SnZrHf2Pb4O12 (Amm2, no. 38) by GGA-PBEsol -> heat of formation -2.28 eV per atom
Ga3InPSb3 (Pm, no. 6) by SCAN (remark: doubtful: it includes the strain energy of another functional's geometry) -> heat of formation -0.15 eV per atom
CdZn5Se3Te3 (P31m, no. 157) by GGA-PBEsol -> heat of formation -0.50 eV per atom
V2MoNbS8 (Pmmm, no. 47) by GGA-PBE -> heat of formation -0.69 eV per atom
diaspore (HAlO2) (Pnma) by MACE-MPA-0 (machine-learned potential) -> heat of formation -2.46 eV per atom; vs observed: formation enthalpy -999 kJ/mol (diaspore, 298 K)
Ni2FeB3 (C2/m, no. 12) by DFT-LDA (remark: doubtful: it includes the strain energy of another functional's geometry) -> heat of formation -0.33 eV per atom
Ta2ScLaO8 (C222, no. 21) by WC -> heat of formation -3.28 eV per atom
Mo2W2TaN5 (P-6m2, no. 187) by r²SCAN -> heat of formation -0.47 eV per atom
rock-salt lead telluride by r²SCAN (remark: doubtful: it includes the strain energy of another functional's geometry) -> heat of formation -0.52 eV per atom; vs observed: formation enthalpy -70.7 kJ/mol, or -0.366 eV/atom (298 K)
PtMn3 (P6_3/mmc, no. 194) by GGA-PBE (remark: doubtful: it includes the strain energy of another functional's geometry) -> heat of formation -0.16 eV per atom
ordered GaTe0.5Se0.5 (P3m1, no. 156), two-dimensional (2D) nanosheet, 1 ML by r²SCAN (remark: doubtful: it includes the strain energy of another functional's geometry) -> heat of formation -0.53 eV per atom
ZnRhIrGe (F-43m, no. 216) by PET-OMat-S (machine-learned potential) -> heat of formation -0.34 eV per atom
In2Ga3AlAs3P3 (P1) by DFT-LDA -> heat of formation -0.34 eV per atom
Al4ScYN6 (Cm, no. 8) by GGA-PBE -> heat of formation -1.19 eV per atom
Ta2Ti2PN3 (I4/mmm) by GGA-PBE (remark: doubtful: it includes the strain energy of another functional's geometry) -> heat of formation -0.97 eV per atom
ordered Sn0.375Ge0.625 (P-43m, no. 215) by GGA-PBEsol -> heat of formation 0.03 eV per atom
Al4ZnMgSe8 (F-43m, no. 216) by GGA-PBEsol -> heat of formation -0.87 eV per atom
ZrGeO4 (Cmmm) by r²SCAN -> heat of formation -2.66 eV per atom
Al3Sc4N7 (R-3m, no. 166) by PET-OMat-S (machine-learned potential) -> heat of formation -1.59 eV per atom
ordered BiBr0.5I2.5 (Cm, no. 8) by PET-OMat-S+D3(BJ) (machine-learned potential) -> heat of formation -0.82 eV per atom
SnSi5N8 (Pm) by PET-OMat-S (machine-learned potential) -> heat of formation -0.83 eV per atom
NbTiCN (P4/mmm, no. 123) by GGA-PBEsol -> heat of formation -1.24 eV per atom
trigonal dititanium carbide (R-3m, no. 166) by PET-MAD-S 1.6 (machine-learned potential) -> heat of formation -0.79 eV per atom
zinc-blende gallium antimonide (F-43m, no. 216) by GGA-PBE -> heat of formation -0.16 eV per atom; vs observed: formation enthalpy -44 kJ/mol (zincblende, 298 K)
ordered Mg0.25Cd0.75O (P-43m, no. 215) by RPBE -> heat of formation -1.45 eV per atom
Cu4Zr2ScHfSi8 (I4mm, no. 107) by GGA-PBEsol -> heat of formation -0.56 eV per atom
ordered Si0.75Ge0.25O2 (P3m1, no. 156) by GGA-PBE (remark: doubtful: it includes the strain energy of another functional's geometry) -> heat of formation -2.36 eV per atom
GaAl2In3N6 (P31m, no. 157) by PBEsol+D3(BJ) (remark: doubtful: it includes the strain energy of another functional's geometry) -> heat of formation -0.54 eV per atom
BaSrHf2O6 (Cmmm) by GGA-PBE -> heat of formation -3.32 eV per atom
clinopyroxene MgGeO3 (C2/c) by GGA-PBE (remark: doubtful: it includes the strain energy of another functional's geometry) -> heat of formation -2.02 eV per atom; vs observed: MgGeO3 (phase not stated): formation enthalpy -1208.3 kJ/mol (298 K)
MoVTi2N2 (Imm2, no. 44) by GGA-PBEsol -> heat of formation -1.09 eV per atom
AuRbI3 (C2/m, no. 12) by GGA-PBEsol -> heat of formation -0.85 eV per atom